- amorphous HfO₂ with 6.7×10¹⁴ OH/cm², reaction O-H* + Hf(NMe2)4 → O-Hf(NMe2)3* + HNMe2 (Hf(NMe2)4 = tetrakis(dimethylamido)hafnium) at a full inhibitor layer of hexamethyldisilazane (bound by SiMe3(NHSiMe3) + H* → SiC3H9* + SiC3H11N; 2.5 per nm²), 1.19 nm² supercell, gas pressure 10 Pa: transition-state theory on rev-vdW-DF2//r2SCAN+rVV10 (remark: not checked against measurements; one patch of a glass that a learned potential made; the top may be a constrained point on the way into the layer; with estimated vibrations) Arrhenius activation energy of the reaction from the adsorbed state at 250 °C 1.51 eV, log10 k_fwd (k_fwd in s⁻¹, adsorbed reactant) at 250 °C -4.7, log10 of the reaction probability per surface collision at 250 °C -18.3
- a free-standing (001) film of 10 cation layers cut from rutile (P42/mnm) TiO2, 2×2 cell, with 2 H2O taken up on each face per 84 Å² cell: PBEsol on r2SCAN+rVV10 geometries (remark: the same calculation in r2SCAN+rVV10 missed its lab check) E_surf (mean of both faces, relative to the crystal and free H2O at 0 K) 0.83 J/m^2, adsorption energy per H₂O relative to the bare film (negative if favorable) -1.259 eV
- amorphous SiO₂ with 4.1 F atoms/nm², Cl atom (bonded to Hf; one of 4 alike) of intact adsorbed HfCl4, adsorbate coverage of 0.69 per nm²: HSE06 ΔSCF on r2SCAN+rVV10 geometries (remark: not checked against measurements; one small patch, and a learned potential made the glass; the surface is metastable, as it has a lower form) Cl 2p3/2 binding energy shift relative to Cl bonded to Hf in gas-phase HfCl₄ -0.75 eV
- the reaction SiCl3OH* → SiCl3* + OH* on Si-terminated tetragonal WSi2(112): harmonic transition-state theory on optB88-vdW//rev-vdW-DF2 (remark: the same calculation in rev-vdW-DF2 missed its lab check on barriers; the saddle is mainly another motion than the bond's breaking) log10(kf/s⁻¹) at 200 °C 5.4, log10(kf/s⁻¹) at 300 °C 6.6, log10(kf/s⁻¹) at 400 °C 7.4, common logarithm of the rate constant of the back reaction in s⁻¹ per site, at 300 °C and unit coverages -3.1, log10 of the probability of reaction per surface impingement from the gas at 300 °C -5.2
- gas-phase dissociative ionization e⁻ + Mo(MeCp)(CO) → Mo(MeCp)⁺ + CO + 2 e⁻: r2SCAN-D4//ωB97X-D3(BJ) (remark: not checked against measurements; a ground state's spin is unsure) Eth (thermochemical, 0 K) 8.17 eV
- m-ZrO₂(1̄11), clean before modification, with 6.8 O nm⁻² converted to 2 F each, surface unit cell of 1.33 nm²: r2SCAN+rVV10 ΔE_vac vs. the unmodified surface (referenced to the potential deep in the slab) 2.20 eV
- bare RuAl (110) substrate, N atom (bonded to H, C and N) of intact adsorbed benzotriazole, adsorbate coverage of 1.00 per nm²: r2SCAN+rVV10 bond length d(N-H) 1.01 angstrom, bond length d(N-C) 1.35 angstrom, d(N–N) 1.40 angstrom, height above the topmost non-hydrogen atom of the adsorbate-free surface 2.6 angstrom
- substitutional Cl at the O site in low-density amorphous InGaZnO₄ (ρ = 5.24 g/cm³), O site with bonds to Ga (1.81, 1.86 Å) and Zn (2.00 Å) before defect formation, εF at the CBM, μ = ½E(Cl₂) and ½E(O₂): HISS (remark: a learned potential made the glass; not checked against measurements; one site in one model) formation energy of the defect in the +1 charge state 2.11 eV
- amorphous In-Ga-Zn-O (In:Ga:Zn = 2:2:1), O atom (bonded to 1 In, 1 Ga and 1 Zn; 1.94 Å from the defect) at interstitial H (charge -1; as a hydroxyl; nearest metals Ga at 2.4 Å, Zn at 2.4 Å, Ga at 2.6 Å, In at 2.8 Å and Zn at 2.9 Å): DFT-r2SCAN (remark: not checked against measurements; a learned potential made the glass; it may ionize in a larger cell; metals trap two of the electrons, and in HSE06 such forms are almost never as stable as charge +1; without the cell's charged background, about 0.2 eV higher per unit of positive charge; with the core hole its sign may differ) initial-state O 1s binding energy relative to the average for oxygen in the defect-free film -0.20 eV, change in the atom's initial-state O 1s binding energy on introducing the defect 0.24 eV
- the reaction Ir(acac)3* → Ir(CH3C(O)CC(CH3)O)(acac)2* + H* on Ir(111) precovered with 3.7 NH per nm², 1.61 nm² cell, acac: acetylacetonate: rev-vdW-DF2 (remark: this method missed its lab check on clean surfaces' barriers; the layer rearranges into a higher form than its reference, and a lower one may exist; the search may have missed a lower arrangement of the layer; it binds differently on the clean surface) change in apparent activation energy relative to the clean surface, both measured from the gas phase 1.12 eV
- lanthanum-doped wurtzite AlN (25% of cation sites), fully relaxed, single Al₃₆La₁₂N₄₈ SQS: DFT-HSE06 static dielectric constant in the c-plane, strain-clamped 12.86, ε33^S (static) 14.88
- monoclinic ordered Sc₀.₁₂₅Al₀.₈₇₅N (Cm), P_N defect, ordered alloy, Wyckoff position 2a, coordinated by 4 Al at an average distance of 1.94 Å: DFT-HSE06 300 K emission peak width (FWHM) for capture of a CBM electron by the +1 charge state 0.60 eV